[rev-vdW-DF2 on r²SCAN+rVV10 geometries] hydrogenated a-SiCN containing 39 atom % H (Si36N22C28H54 supercell), reaction Si-CH3 + H2S → Si-SH + CH4 of one molecule with one Si-CH3 bond, site-averaged over 3 representative bonds (remark: the same calculation in r2SCAN+rVV10 missed its lab check on reaction energies; the glass is a bond-switching model): reaction energy (from the free gas and the empty glass, with the by-product removed to the gas, negative if favourable) = -0.82 eV
[DD-PBE0 on HSE06 geometries] monoclinic HfO2 [P2_1/c, no. 14], Mo(Hf), charge 0, spin 1, about C1 symmetry, nucleus: Hf with 7 O at 2.05 to 2.25 Å, 3.42 Å from the atom with the most spin: net spin on the atom (in its Voronoi cell) = 0.003 electrons
[RPBE//r²SCAN+rVV10] Si(111) covered by 1 ML H (one per top Si atom), etch step (*Si)SiH2F → *SiH + SiHF(g) (SiHF leaving), 1.15 nm² surface cell (remark: r2SCAN+rVV10 missed its lab check on barriers; the products lie above the transition state; the saddle covers only part of the step; the saddle may be that of another motion): activation barrier = 1.88 eV, overall barrier (largest rise from any state to a later one, desorption included) = 1.92 eV
[DD-r²SCAN] zincblende SiGe [F-43m, no. 216], Cr(Si), ordered alloy, lowest-energy configuration for each charge state (remark: not checked against measurements): isotropic principal value of the elastic dipole (positive if it expands the crystal) (charge 0) = 2.6 eV
[optB88-vdW//r²SCAN+rVV10] clean Ru(0001) surface, NH3 adsorbed, 1.01 nm² supercell (remark: not checked against measurements): molecular adsorption energy (negative if bound) = -1.15 eV
[harmonic transition-state theory on rev-vdW-DF2] reaction Rh(acac)(cod)* → Rh(cyclo[CCH2CH2CHCHCH2CH2CH])(acac)* + H* on Rh(211), acac: acetylacetonate, cod: 1,5-cyclooctadiene (remark: this method missed its lab check on barriers): log10 of the forward rate constant in s⁻¹ (200 °C) = 12.5, log10 of the forward rate constant in s⁻¹ (300 °C) = 12.7, log10 of the forward rate constant in s⁻¹ (400 °C) = 12.8, log10 of the backward rate constant in s⁻¹ (300 °C, per site at unit coverages) = 1.3, log10 of the reaction probability per collision from the gas (300 °C) = 0.0
[ωB97M-V//PBE0-D3(BJ)] gas-phase reaction [La(iBu)3]2 → 2 La(iBu)3 (remark: not checked against measurements): dissociation enthalpy at 298 K = 180.3 kJ/mol, Gibbs energy of reaction at 298 K and 1 bar = 120 kJ/mol, Gibbs energy of reaction at 500 K and 1 bar = 78 kJ/mol, Gibbs energy of reaction at 700 K and 1 bar = 37 kJ/mol
[DD-PBE0 on HSE06 geometries] hexagonal GaN, Co(i), charge +2, spin 3/2, about C3v symmetry, nucleus: Ga with 4 N at 1.93 to 2.00 Å, 4.04 Å from the atom with the most spin, mean of 3 alike: quadrupole coupling eQVzz/h of ⁶⁹Ga = 15.9 MHz, net spin on the atom (in its Voronoi cell) = 0.005 electrons
[GGA-PBEsol] cluster of 2 Ni atoms on α-cristobalite SiO2(101) with 4.9 surface F per nm², minimum-energy configuration found, non-reacted with the surface (remark: the same calculation in r2SCAN+rVV10 missed its lab check; rests on an intact structure that is metastable against reacting with the surface; the flat form isn't level): energy per atom relative to the bulk metal = 3.53 eV, binding energy per atom against free atoms (positive if bound) = 1.93 eV
[HSE06 on r²SCAN+rVV10 geometries] Hf0.5Zr0.5O2, tetragonal, S.G. P42/nmc, cation sites 12.5% La and 12.5% Nb, stress-free, Hf12Zr12La4Nb4O64 SQS supercell, one configuration (remark: not checked against measurements): calculated band gap (counting any defect levels) = 4.77 eV
[r²SCAN-D4/SMD//B3LYP-D4] aqueous cleavage of the Si-O bond of SiH(SiH3)2-OH (a cluster model of silicon) by HF with H3O⁺, 3 extra explicit H2O, [preassociated etchant] = 1 M, associative mechanism (remark: this method missed its lab check): Gibbs energy of the reactant complex relative to the separated reactants (25 °C) = 25.6 kJ/mol, Gibbs energy of the first transition state relative to the separated reactants (Si-F forms and 3 H transfers, 25 °C) = 44.5 kJ/mol, Gibbs energy of the intermediate relative to the separated reactants (adduct, 25 °C) = 30.1 kJ/mol, Gibbs energy of the product complex relative to the separated reactants (25 °C) = 11.7 kJ/mol
[r²SCAN + transition-state theory with r²SCAN vibrations] CuAl2 [I4/mcm], stoichiometric crystal (remark: this method missed its lab check on diffusion in compounds; a lower path may exist): Arrhenius activation energy at 300 °C of the net-transport (not tracer) diffusivity of whole formula units (along c) = 1.79 eV, log10 of the net-transport (not tracer) diffusivity of whole formula units in cm²/s at 100 °C (along c) = -25.6, log10 of the net-transport (not tracer) diffusivity of whole formula units in cm²/s at 300 °C (along c) = -17.1, log10 of the net-transport (not tracer) diffusivity of whole formula units in cm²/s at 400 °C (along c) = -14.8, prefactor of the net-transport (not tracer) diffusivity of whole formula units (along c) = 0.04 cm²/s, activation volume of the net-transport (not tracer) diffusivity of whole formula units (along c) = 1.12 atomic volumes
[scalar-relativistic r²SCAN] isolated neutral Na–Hf diatomic system, zero of energy at infinitely separated atoms, lowest electronic state obtained (remark: not checked against measurements): interaction energy (0.6 Å apart) = 625.7 eV, interaction energy (0.7 Å apart) = 357.7 eV, interaction energy (0.8 Å apart) = 216.9 eV
[transition-state theory on ωB97M-V//PBE0-D3(BJ)] gas-phase reaction Ge(tBu)Cl3 → GeHCl3 + Me2C=CH2 (remark: not checked against measurements): log10 of the high-pressure rate constant in s⁻¹ (200 °C) = -26.8, log10 of the high-pressure rate constant in s⁻¹ (300 °C) = -19.8, log10 of the high-pressure rate constant in s⁻¹ (400 °C) = -14.8
[scalar-relativistic PBE0] isolated neutral V–In diatomic system, lowest-lying state found, central collision (b = 0), energy in the centre-of-mass frame (remark: not checked against measurements): distance of closest approach (at 1 eV) = 2.057 Å, distance of closest approach (at 3 eV) = 1.914 Å, distance of closest approach (at 10 eV) = 1.673 Å, distance of closest approach (at 30 eV) = 1.402 Å, distance of closest approach (at 100 eV) = 1.101 Å, distance of closest approach (at 300 eV) = 0.836 Å
[r²SCAN+rVV10] fluorosilicate glass (SiOF) with 7% F (modelled as Si36F8O68), one Ar atom, at one cell's lowest site, centred 3 Å from the nearest atom of the undisturbed glass, closest contact Ar to F 3.08 Å, at rest (remark: the glass is a bond-switching model): harmonic wavenumber of the guest with the glass held still (highest mode) = 80 cm-1, harmonic wavenumber of the guest with the glass held still (2nd highest mode) = 60 cm-1, harmonic wavenumber of the guest with the glass held still (3rd highest mode) = 20 cm-1